| crystal | symmetry | system | functional | remark | result |
|---|---|---|---|---|---|
| InAl$_5$N$_4$As$_2$ | R3 | - | GW (G0W0 from r²SCAN) | - | calculated energy gap 1.9 eV |
| RbHgAuS$_2$ | Cmme | - | MACE-MPA-0 (machine-learned potential) | - | E$_f$ -0.5 eV/atom |
| MnCuPt$_8$ | P4/m | - | mBEEF | not the ground state | density of states within about 0.4 eV of the Fermi energy 1.011 states/eV per atom; spin polarization near the Fermi level 3.63 %; maximum atom-resolved spin moment 4.116 Bohr magnetons |
| YCuIn$_3$ | I4mm | - | LDA | - | E$_f$ -0.3 eV/atom |
| GeBi$_2$Se$_4$ | R3m | - | r²SCAN+rVV10 | doubtful: the gap is so narrow that the bands may be inverted | CBM effective mass 0.28 m_e |
| Mg$_3$Cd$_3$S$_4$Se$_2$ | P4mm | - | HSE06 | - | calculated direct gap E$_g$,dir 2.127 eV |
| CaIrP | P$\bar{6}$m2 | - | WC | - | cell volume per atom 19 Å³ per atom |
| Ag2B2Se3S | P1 | - | PBEsol | - | E$_f$ -0.1 eV/atom |
| Ag2HgGeTe4 | I-42m | - | HSE12 | - | calculated direct gap E$_g$,dir 0.521 eV; hole eff. mass (directional harmonic avg.) 0.139 m_e |
| Pb2TeBr2 | R-3m | - | rVV10 | - | CBM effective mass 0.22 m_e |
| SrNi | P6$_3$/mmc | in the unit cell of BaNi | HSE06 | - | maximum atom-resolved spin moment 0.951 Bohr magnetons |
| L21 ScPd$_2$In | - | - | WC | - | density of states within about 0.2 eV of the Fermi energy 0.500 states/eV per atom; Fermi velocity averaged over the Fermi surface 6.357 10⁵ m/s |